First-principles data

r2SCAN run on Zn5HgMg2S8 in P3m1, no. 156 finished: hole mass (harmonic mean over directions) = 0.595 m_e
WC run on TlYSe2 in P6_3/mmc, no. 194 finished: hole mass (harmonic mean over directions) = 0.267 m_e
r²SCAN+D3(BJ) run on CsRbHgGeSe4 in I-4 finished: hole mass (harmonic mean over directions) = 0.957 m_e
LDA run on RbIF6 in R-3m finished: hole mass (harmonic mean over directions) = 3.611 m_e
PBEsol+D3(BJ) run on Zn4SSeTe2 in P3m1 finished: hole mass (harmonic mean over directions) = 0.262 m_e, shear modulus (Hill average) = 23.63 GPa, Young's modulus (Hill average) = 63.73 GPa, elastic constant C11 = 100.1 GPa, elastic constant C12 = 53.66 GPa
MVS run on Hg2MgTe3 in Cmc2_1, no. 36 finished: hole mass (harmonic mean over directions) = 0.380 m_e
r2SCAN run on Au4Ag4SeS3 in Cm, no. 8 (remark: doubtful) finished: hole mass (harmonic mean over directions) = 0.276 m_e
AM05 run on CdMg3O4 in Imm2, no. 44 finished: hole mass (harmonic mean over directions) = 1.989 m_e
r2SCAN run on GaSc3AlN5 in R3m, no. 160 finished: hole mass (harmonic mean over directions) = 0.614 m_e
r2SCAN run on Cs4SSe in P4/mmm, no. 123 (remark: doubtful) finished: hole mass (harmonic mean over directions) = 2.327 m_e
r2SCAN run on NaSnIrH6 in P3m1 finished: hole mass (harmonic mean over directions) = 1.072 m_e
r²SCAN+rVV10 run on InAlY2I8 in P-1, no. 2 finished: hole mass (harmonic mean over directions) = 0.426 m_e, highest zone-centre vibration of the computed cell = 183.4 cm⁻¹, energy of mixing from YAlI4 and YInI4 in the C2/m structure = 2.716 meV/atom
SCAN run on InAlPSb in P-4m2 finished: hole mass (harmonic mean over directions) = 0.140 m_e
r²SCAN+D3(BJ)-ATM run on CuY3S6 in P-1, no. 2 (remark: doubtful: the gap is so narrow that the bands may be inverted) finished: hole mass (harmonic mean over directions) = 0.511 m_e
r²SCAN+D4 run on GaZnMgAgS4 in I-4, no. 82 finished: hole mass (harmonic mean over directions) = 0.733 m_e, highest zone-centre vibration of the computed cell = 362.5 cm⁻¹, energy of mixing from AgZn2GaS4 and AgMg2GaS4 in the I-42m structure = 0.447 meV/atom
SG4 run on CaSc2ZrO6 in R3 finished: hole mass (harmonic mean over directions) = 2.288 m_e